EAM (force field) gives ZrTaCu2 [No. 187] (remark: doubtful: it relaxed to a cell whose proportions differ from the given one's by over 8%) an elastic constant C11 of 51.22 GPa, an elastic constant C12 of 189.9 GPa, an elastic constant C13 of 60.09 GPa, an elastic constant C33 of 182.0 GPa and an elastic constant C44 of 34.32 GPa. PBEsol gives cubic triniobium tin a density of states within about 0.4 eV of the Fermi level of 1.181 states/eV per atom. PBE predicts that rutile magnesium fluoride [No. 136] (+2% [001] uniaxial strain) has a hole mass (harmonic mean over directions) of 2.994 m_e. PBEsol gives InSc2N3 [I-4m2] a volume of 14.6 Å³ per atom. HSE06 predicts that B3 beryllium selenide (P = 10 GPa) has a calculated band gap of 3.23 eV. When BeSe (adamantine, F-43m) at ambient pressure is measured, the band gap is 4.3 eV (300 K). PET-OMAD-S (machine-learned potential) gives NaTaN2 [No. 166] ((11-20)-plane biaxial strain: -2.4%) an energy relative to the unstrained cell of 13.95 meV/atom and a mean in-plane stress, positive in tension of -8.137 GPa. mBJ predicts that cubic gallium(III) arsenide (+1.5% shear deformation between [110] and [001]) has a hole mass (harmonic mean over directions) of 0.186 m_e. Measurements on unstrained GaAs (zinc blende, F-43m) find a hole mass of 0.5 m_e. WC gives alpha-tin (-2.4% strain along [110], no Poisson relaxation) a density of states within about 0.2 eV of the Fermi level of 0.073 states/eV per atom.